Calculated properties

Calculations on Va_Al[0] (site 4 of 4) in tetragonal Al3P2As (P-4m2, no. 115) (48-site supercell) with DD-r2SCANH yield a calculated width of the largest electronic gap close to EF of 0.727 eV and a calculated HOMO-LUMO energy gap ΔEHL of 0.000 eV.
With RS-DDH, we obtain for rhombohedral Cs3Na3As2 (R-3m, no. 166) a calculated width of the largest electronic gap close to EF of 1.014 eV and a calculated HOMO-LUMO energy gap ΔEHL of 1.014 eV.
Calculations on monoclinic Cd3Zn5S2Te6 (Cm, no. 8) with evGW@r2SCAN yield a calculated width of the largest electronic gap close to EF of 1.422 eV and a calculated HOMO-LUMO energy gap ΔEHL of 1.422 eV.
Calculations on trigonal SnSb4Te7 (P-3m1, no. 164) with HSE yield a calculated width of the largest electronic gap close to EF of 0.404 eV and a calculated HOMO-LUMO energy gap ΔEHL of 0.404 eV.